First-principles data

[r2SCAN+rVV10] ordered PtS0.5Se1.5 (space group P-3m1) (remark: without LO-TO splitting): top optical phonon = 323 cm-1
[DFT (LDA)] Mg2Pt6B (space group Fm-3m): lowest optical phonon at the zone centre (negative if imaginary) = 51.07 cm⁻¹
[DFT-PBEsol] Ni2In-type Mg2Si: resistivity times mean free path, ρλ (along c) = 10.84 10⁻¹⁶ Ω m²
[DFT-r2SCAN] Al5P2AsBi2 (space group C2): density = 4.579 g/cm³, mean distance to the nearest neighbour = 2.464 Å, lattice constant a = 13.04 Å, lattice constant b = 5.856 Å, lattice constant c = 9.230 Å, β of the conventional cell = 134.8 °
[DFT-HSE06] ordered In0.4Al0.6Sb (space group R3m): computed band gap = 1.2 eV
[PET-OMAD-S (machine-learned potential)] Pt2CuIn (space group I4/mmm): shear modulus (Hill average) = 56.16 GPa, Young's modulus (Hill average) = 153.0 GPa, elastic constant C11 = 236.2 GPa, elastic constant C12 = 155.1 GPa, elastic constant C13 = 159.7 GPa, elastic constant C33 = 240.4 GPa
[HISS+SOC] KAuI2 (space group P63/mmc): computed band gap = 4.2 eV
[PET-OMat-S (machine-learned potential)] Zr2MoWGe4Si4 (space group C222) (remark: without LO-TO splitting): top optical phonon = 391 cm-1
[DFT-r2SCAN] Sc4Au3Al (space group R-3m), under an applied pressure of 3 GPa: volume = 19 Å³/atom
[TM] Nb2CuCS2 (space group P3m1), (11-20)-plane biaxial strain: -0.5%: density of states within about 0.2 eV of the Fermi level = 0.266 states/eV per atom
[r2SCAN0] InGa3P3As (space group R3m), (0001)-plane biaxial strain: -1.5%: computed band gap = 2.1 eV
[rVV10] PdTa2S4Se2 (space group C2/m): density of states within about 0.4 eV of the Fermi level = 0.169 states/eV per atom
[DFT-r2SCAN] BaSiF6 (space group R-3m), [0001] axis strained uniaxially by +1%: computed band gap = 8.7 eV
[MS1] Mg4SnGeO8 (space group F-43m): volume = 11 Å³/atom
[DFT-PBEsol] orthorhombic Bi2SiO5 (space group Cmc21), shear strain of +2.4% between the [001] and [010] directions: lowest optical phonon at the zone centre (negative if imaginary) = 60.31 cm⁻¹, mean electronic relative permittivity = 5.013, long-wavelength refractive index (mean over directions) = 2.239
[SCAN] HfV3C2N2 (space group P3m1), lattice fixed to that of HfTa3C2N2: net moment = 0.4 μB/atom